Calculated properties

amorphous phase of InGaZnO4 (3 K/ps quench), O atom (bonded to 2 In and 1 Zn at 1.89 to 2.14 Å), defect-free, melt-quenched sample 4 by r2SCAN (remark: such values missed their lab check; a learned potential made the glass) -> nuclear quadrupole coupling constant C_Q of ¹⁷O 5.44 MHz, electric field gradient asymmetry parameter 0.27
a-In-Zn-O (cation ratio In:Zn = 1:1), O atom (bonded to 3 In and 1 Zn; 3.06 Å from the defect) at interstitial H (charge +1; as a hydroxyl; nearest metals Zn at 2.3 Å, Zn at 2.5 Å, In at 2.6 Å, Zn at 2.9 Å and In at 2.9 Å) by r2SCAN (remark: such values missed their lab check; a learned potential made the glass) -> nuclear quadrupole coupling constant C_Q of ¹⁷O 2.87 MHz, electric field gradient asymmetry parameter 0.63
amorphous In-Ga-Zn oxide (In:Ga:Zn = 4:1:1), O atom (bonded to 2 In and 1 Ga; 2.93 Å from the defect) at an O vacancy (charge 0; the missing O was bonded to 3 In and 1 Ga; nearest metals Ga at 1.5 Å, In at 1.8 Å, In at 2.3 Å, In at 2.8 Å and In at 3.8 Å) by r2SCAN (remark: such values missed their lab check; a learned potential made the glass) -> nuclear quadrupole coupling constant C_Q of ¹⁷O 5.32 MHz, electric field gradient asymmetry parameter 0.55
a-In-Ga-O (cation ratio In:Ga = 1:1), O atom (bonded to 3 In and 1 Ga; 3.30 Å from the defect) at interstitial H (charge +1; as a hydroxyl; nearest metals Ga at 2.3 Å, Ga at 2.3 Å, Ga at 2.5 Å, Ga at 2.9 Å and In at 3.2 Å) by LAK on r²SCAN geometries (remark: such values missed their lab check; a learned potential made the glass) -> nuclear quadrupole coupling constant C_Q of ¹⁷O -3.50 MHz